Computed values

MoNbReS6, neutral sulfur monovacancy (next to 1 Mo and 2 Re) in a sheet, 27 atoms per supercell | DFT (PBE) | electron affinity χ 5.22 eV
OSSr2 (11-20) (#166), 5.9 Å slab | DFT (PBE) | electron affinity χ 2.36 eV
ordered Sn0.25Si0.75 (11-20) (#156), 10.1 Å slab, dangling bonds saturated with H | r2SCAN meta-GGA | electron affinity χ 3.36 eV
GaP (110), 9.6 Å slab | LAK | electron affinity χ 4.15 eV; vs measured: electron affinity 3.45 eV (single crystal, (110) face, cleaved surface, approximate preliminary value, photoemission)
BaS (11-20) (#194), 10.9 Å slab | WC | electron affinity χ 1.94 eV; vs measured: BaS (cubic, Fm-3m): electron affinity 0.84 eV (800 K)
Sn2SeS3 (P-3m1), sheet, 1 layer | vdW-DF-cx | electron affinity χ 5.26 eV
Br2Cl3Cs3IRb3 (010) (#35), 8.7 Å slab | r2SCAN meta-GGA | electron affinity χ 0.75 eV
AgAsSr (11-20) (#194), 8.9 Å slab | DFT-LDA | electron affinity χ 3.70 eV
rock-salt MgSe (001), 10.9 Å slab | PW91 | electron affinity χ 3.21 eV
scheelite-type BaWO4 (I41/a), (001) surface, 12.9 Å film | HSE06@PBE | electron affinity χ 1.87 eV
4H-Ge (P63/mmc), (0001) surface, 6.7 Å film, hydrogen-capped | r2SCAN meta-GGA | electron affinity χ 3.68 eV
Cd2IP (11-20) (#160), 4.3 Å slab | DFT-LDA | electron affinity χ 3.57 eV
zinc-blende InN (110), 16.1 Å slab | r2SCAN meta-GGA | electron affinity χ 4.90 eV; vs measured: InN (P63mc): electron affinity 5.8 eV
LaOS (110) (#64), 5.4 Å slab | DFT (PBE) | electron affinity χ 1.97 eV
GaSeTeTl (#160), two-dimensional (2D) nanosheet, 2-layer | PBEsol+D3 (remark: doubtful) | electron affinity χ 3.87 eV
BrRb (110) (#221), 11.2 Å slab | PBE+D3(BJ) | electron affinity χ 1.35 eV
Cd2MgO4Zn (11-20) (#156), 8.5 Å slab | DFT (PBEsol) | electron affinity χ 4.76 eV
GeS, tellurium incorporated on the sulfur sublattice in a sheet, site fraction 1/16 | DFT-LDA | electron affinity χ 3.54 eV
Bi2SeTe2, two-dimensional (2D) nanosheet | r2SCAN+D3(BJ) (remark: doubtful) | electron affinity χ 4.86 eV
PtSeTe (P3m1), (11-20) surface, 3.9 Å film | DFT (PBE) | electron affinity χ 3.93 eV
Cd2ClP (11-20) (#156), 6.4 Å slab | DFT (PBEsol) | electron affinity χ 4.26 eV
Bi2GeSe2Te2 (#160), two-dimensional (2D) nanosheet, 1-layer slab | r2SCAN+rVV10 (remark: doubtful) | electron affinity χ 4.38 eV
zinc-blende GaSb (F-43m), (110) surface, 6.6 Å film | r2SCAN+D4 | electron affinity χ 4.56 eV; vs measured: electron affinity 4.06 eV (single crystal, (110) face, photoelectric threshold minus gap)
MoS6W2 (#8), two-dimensional (2D) nanosheet, 1-layer slab | SCAN | electron affinity χ 4.22 eV